Formula; System; Method; Remark; Result
freestanding (110)-oriented tetragonal Hf0.5Zr0.5O2 (P42/nmc) thin film with a thickness of 4 cation layers; indexing cell: 3.6 × 3.6 × 5.2 Å, cation order: alternating Hf/Zr planes, H2O coverage: 2 per 26 Å² cell on each face; one-shot HSE06 on r²SCAN+rVV10 orbitals and geometries; "not checked against measurements; sensitive to the arrangement of H; the k-mesh can miss a band edge"; average bulk-based EA of the two surfaces 0.59 eV
Re on W's site beside O on Se's site in free-standing monolayer 2H-WSe2; -; HSE06; such values missed their lab check; "E(0/1+) - E_VBM 1.06 eV; E_CBM - E(0/1+) 1.02 eV; Fermi-level position of the +1/0 charge-state transition, with the vacuum level as zero -4.42 eV"
Ga2O3 with an amorphous structure; Ga atom (bonded to 5 O at 1.87 to 2.13 Å), quenched structure 4, no defects; r2SCAN; "such values missed their lab check; a learned potential made the glass"; "⁷¹Ga quadrupolar coupling constant C_Q -26.2 MHz; asymmetry ηQ of the quadrupole coupling tensor 0.40"
InGaZnO4 (amorphous, low density, 5.24 g/cm³); In atom (bonded to 5 O at 2.02 to 2.26 Å), quenched structure 6, no defects; LAK on r²SCAN geometries; "such values missed their lab check, which had only other elements; a learned potential made the glass"; ¹¹⁵In quadrupolar coupling constant C_Q -348 MHz
gaseous HfBr4; name: hafnium tetrabromide; binary-encounter-Bethe (BEB) theory on Hartree-Fock orbitals with an ωB97M-V threshold; "not checked against measurements; Hartree-Fock's electronic state may differ from DFT's"; "total ionisation cross section σ_ion for 100 eV electrons 17.6 Å²; total ionisation cross section σ_ion for 200 eV electrons 13.3 Å²; total ionisation cross section σ_ion for 500 eV electrons 7.50 Å²; total ionisation cross section σ_ion for 1000 eV electrons 4.48 Å²"
aqueous conversion of [MnF(H2O)5]⁺ (octahedral, sextet) to [MnF(H2O)4]⁺ (trigonal bipyramidal, sextet); balanced with H2O(l); r²SCAN-D4/SMD//B3LYP-D4 with no outer waters; not checked against measurements; ΔG⦵ at 25 °C 10.5 kJ/mol
ZB AsIn; selenium substitutional on arsenic, +1 charge state, 1 × 10²⁰ defects per cm³, excluding phonon scattering by free carriers; r²SCAN + T-matrix and Boltzmann transport; "this method missed its lab check on dopants that give free carriers; the defect's scattering is probably a little low; the host's gap nearly or wholly closes in this functional"; "relative reduction in κph (300 K) 14 %; thermal resistivity increment ΔW (300 K) 6.6 m K/kW"
amorphous In-Ga-Zn oxide (In:Ga:Zn = 2:1:1); "O atom (bonded to 2 In and 1 Ga; 2.97 Å from the defect) at an O vacancy holding one H (charge -1; as H on metal; the missing O was bonded to 1 In, 1 Ga and 1 Zn; nearest metals In at 2.2 Å, In at 2.6 Å, Ga at 3.3 Å, Zn at 3.6 Å and Ga at 3.8 Å)"; r2SCAN; "such values missed their lab check; a learned potential made the glass; it may ionize in a larger cell; metals trap two of the electrons, and in HSE06 such forms are almost never as stable as charge +1; includes a lasting rearrangement of the glass"; "¹⁷O NMR quadrupolar coupling parameter C_Q 5.69 MHz; asymmetry ηQ of the quadrupole coupling tensor 0.72"
paratellurite (O2Te); nitrogen interstitial; DD-RSH-CAM; this charge state isn't settled; "minimum N–O interatomic distance in charge state +3 1.21 Å; minimum N–O interatomic distance in charge state 0 1.25 Å; minimum N–Te interatomic distance in charge state -3 1.93 Å"
interstitial H in amorphous Ga-Zn oxide (Ga:Zn = 1:2); 156-atom sample no. 4; HISS; "a learned potential made the glass; the activation energy is too high, to judge by measurements"; macroscopic migration barrier, highest saddle on the easiest long-range path minus deepest-site energy, q = +1 1.60 eV
AlN(0001) with 0.75 F per top-layer Al atom; "surface Al atom (bonded to F and 3 N; 1.7 Å below the adsorbate-free surface's top heavy atom; one of 4 alike) beside reacted SiCl4 (split into Cl3Si (on F) and Cl (on Al)), 1.00 nm⁻² coverage"; PBEsol ΔSCF on r²SCAN+rVV10 geometries; "its lab check passed, but had no case like this; the slab has an unscreened polarization field; the slab's own field lowers the top's lines by roughly 0.55 eV against the substrate's; other products may be lower"; Al 2p3/2 chemical shift referenced to the substrate's own Al 2p3/2 line -0.34 eV
one Co atom on free-standing pristine monolayer InSe; -; rev-vdW-DF2 on r²SCAN+rVV10 geometries; the same calculation in r2SCAN+rVV10 missed its lab check; "Eb at the lowest-energy site, relative to the free atom (positive = bound) 3.36 eV; transition-state energy relative to the isolated atom, for passage through the sheet -2.26 eV"
amorphous Si3N4 with 4.3 NH2 and 4.3 NH per nm², carrying the product of Ru(dmbd)(CO)3 → Ru(dmbd)(CO)2* + CO; reaction Ru(dmbd)(CO)2* + H2 → RuH(CO)2(dmbd·H)*, simulation cell cross-section 1.16 nm²; rev-vdW-DF2//r²SCAN+rVV10; "not checked against measurements; its edge-sharing tetrahedra may be unusually reactive; one patch of a glass that a learned potential made; the slab has a lower form"; energy of the adsorbed products relative to the separated reactants 0.24 eV
MoCl5* → MoCl4* + Cl* on Mo(110) precovered with 6.2 O/nm²; cell cross-section 1.12 nm^2; rev-vdW-DF2; "this method missed its lab check on clean surfaces' barriers; the saddle has no imaginary mode on a rigid slab; the layer rearranges into a higher form than its reference, and a lower one may exist; the clean surface's value is doubtful"; ΔETS relative to the clean surface (gas-phase reference for both) 1.11 eV
HI adsorbed on the Si-terminated Mo3Si(110) surface; -; detailed balance with unit sticking on optB88-vdW//rev-vdW-DF2; "the same calculation in rev-vdW-DF2 missed its lab check on binding energies; some starts fell apart, so it may be short-lived"; "log₁₀ of the desorption rate coefficient in s⁻¹ at 200 °C 9.5; log₁₀ of the desorption rate coefficient in s⁻¹ at 300 °C 10.4; log₁₀ of the desorption rate coefficient in s⁻¹ at 400 °C 11.0"
tetragonal (P42/nmc) ZrO2 with Ge on 6.25% of the cation sites, with the dopants filling adjacent cation planes in turn, normal to the polar phase's b axis; stress-free, Zr30Ge2O64 cell; r²SCAN+rVV10; this method missed its lab check; "mean static dielectric constant at fixed strain 35.7; ε_min^S (static, smallest principal value) 20.3; intermediate principal static dielectric constant (strain-clamped) 41.5; ε_max^S (static, largest principal value) 45.4"
the reaction Mo((CH3)3CN)2(NH)* → Mo((CH3)3CN)2N* + H* on Mo/N-terminated β-Mo2N(001); -; rev-vdW-DF2; "this method puts whole depositions too far uphill; the program warned about an electronic state"; reaction energy E_rxn, non-interacting separate adsorbates 0.22 eV
the gas-phase oxidative addition Co(CO)3 + HCl → CoHCl(CO)3; -; ωB97X-D3(BJ); -; "Δ‡S at 298 K and 1 bar (doublet PES, referenced to separated reactants) -111.8 J/(mol K); ZPE correction to the doublet barrier height measured from the isolated reactants 1.5 kJ/mol"
the gas-phase reaction AuCl(thf) → AuCl + THF; thf: tetrahydrofuran; PBE0-D3(BJ); this method missed its lab check; "BDE at 298 K 132.1 kJ/mol; entropy change of the reaction at 298 K and 1 bar 150 J/(mol K)"
amorphous indium-zinc oxide (1:3 In:Zn); "Zn atom (bonded to 4 O; 3.23 Å from the defect) at interstitial H (charge -1; as H on metal; nearest metals Zn at 1.7 Å, Zn at 1.7 Å, Zn at 2.6 Å, In at 3.0 Å and Zn at 3.1 Å)"; HSE06 on r²SCAN geometries; "such values missed their lab check; a learned potential made the glass; usually not the lowest form at this charge; includes a lasting rearrangement of the glass"; ⁶⁷Zn quadrupole coupling C_Q (eQV_zz/h) 21.4 MHz
gas-phase reaction [TaCl5]2 → 2 TaCl5; -; PBE0-D3(BJ); not checked against measurements; "heat of dissociation at 298 K 58.1 kJ/mol; entropy change of the reaction at 298 K and 1 bar 185 J/(mol K)"
Tm-substituted polar orthorhombic ZrO2 with Tm on 18.8% of cation sites and 4.69% of the O sites vacant to compensate it; cell and ions relaxed to zero stress, single Zr26Tm6O61 SQS cell; LDA; "not checked against measurements; the polar phase is strongly distorted"; "cell length a 5.168 Å; b-axis lattice constant 5.081 Å; lattice constant c 5.088 Å"
dissociation of SiIOCH(CH2N(CH3)2)(CH3)* into SiOCH(CH2N(CH3)2)(CH3)* and I* on Ni-terminated δ-Ni2Si(100) (cell axes b < a < c); -; rev-vdW-DF2; not checked against measurements; reaction energy E_rxn, non-interacting separate adsorbates -0.48 eV
Al(111) clean surface; "reaction MoCl4* → MoCl3* + Cl* (further dissociation; following MoCl5 → MoCl4* + Cl*; the grafted Mo is bonded to four Al of the surface), periodic surface cell, 1.10 nm²"; RPBE//r²SCAN+rVV10; not checked against measurements; energy of reaction to the product, lowest-energy site found -0.30 eV